Simulation summary

Formula & Symmetry & Case & Method & Remark & Result \\
\hline
Be$_2$GeSiP$_4$ & I$\bar{4}$, No. 82 & Sn dopant on a P site, 1 in every 16 substituted & PET-OMat-S (machine-learned potential) & - & substitutional energy 2.30 eV \\
Al$_2$InB$_3$P$_3$Sb$_3$ & P31m, No. 157 & - & BEEF-vdW & - & E$_{form}$ 0.00 eV/atom \\
ScPd$_2$Cu & P4/mmm, No. 123 & Co dopant on a Cu site, 1 in every 8 substituted & DFT-PBEsol & doubtful & D(E) averaged from about 0.4 eV below to about 0.4 eV above E$_F$ 0.188 states/eV per atom \\
Nb$_3$Si$_2$ & P4/mbm, No. 127 & Sb dopant on a Si site, 1 in every 12 substituted & AM05 & - & D(E) averaged from about 0.4 eV below to about 0.4 eV above E$_F$ 0.620 states/eV per atom \\
V6Ga2CN & C2/m & - & DFT (LDA) & doubtful: it includes the strain energy of another functional's geometry & mixing energy relative to V$_3$GaC and V$_3$GaN in the Cmcm structure -1.563 meV atom⁻¹ \\
2H delafossite CuAlO$_2$ & - & Ag dopant on an Al site, 1 in every 8 substituted & M06-2X & doubtful: the run may have ended in a false, metastable or unconverged electronic or spin state & computed widest gap in the density of states around E$_F$ 3.414 eV; computed E$_{LUMO}$ − E$_{HOMO}$ 0.000 eV; total spin magnetic moment of the cell 0.500 μB; maximum site-projected spin moment 0.219 μB \\
ScRuSi & P-62m & Sn substituting for Si (9-fold site), 1 in 9 & DFT-PBEsol & - & substitutional energy 1.20 eV \\
Mg$_4$PdAl & - & film with its surfaces parallel to the (100) planes, ~10 Å thick, outermost Mg replaced by In & MS-B86bl & - & D(E) averaged from about 0.2 eV below to about 0.2 eV above E$_F$ 0.381 states/eV per atom \\
WMo$_2$O$_6$ & P4$_2$/mnm, No. 136 & (001) surface plane, film 12.1 angstroms in thickness & DFT-PBEsol & - & work function φ 3.60 eV \\
La2Ni2Zn & Immm & (100) surface, 8.6 Å film & MS1 & - & D(E) averaged from about 0.2 eV below to about 0.2 eV above E$_F$ 0.918 states/eV per atom \\
L21 Ni$_2$CuSb & - & neutral Cu-on-Ni antisite, supercell size: 32 atoms & DFT-r2SCAN & - & D(E) averaged from about 0.4 eV below to about 0.4 eV above E$_F$ 0.462 states/eV per atom \\
Ge$_7$Si & P2$_1$/m, No. 11 & Al dopant on a Si site, 1 in every 4 substituted & DFT-HSE06 & - & computed widest gap in the density of states around E$_F$ 0.406 eV; computed E$_{LUMO}$ − E$_{HOMO}$ 0.000 eV \\
Pt$_5$Se$_9$Te & P3m1, No. 156 & - & rVV10 & - & D(E) averaged from about 0.4 eV below to about 0.4 eV above E$_F$ 0.316 states/eV per atom \\
Ca$_3$SiO$_4$Br$_2$ & P$\bar{1}$, No. 2 & (110) surface plane, film 8.8 angstroms in thickness & DFT-r2SCAN & - & surface energy 0.71 J/m² \\
LaPt & Cmcm, No. 63 & (100) surface plane, film 5.9 angstroms in thickness & DFT-r2SCAN & - & mean nearest-neighbor separation 2.880 Å; film thickness t from the outermost nuclear positions 3.789 Å; minimum interatomic distance 2.826 Å \\
Hf$_3$Zr$_6$Ti$_3$Fe$_2$Se$_4$ & P31m, No. 157 & - & HSEsol & - & D(E) averaged from about 0.4 eV below to about 0.4 eV above E$_F$ 0.505 states/eV per atom \\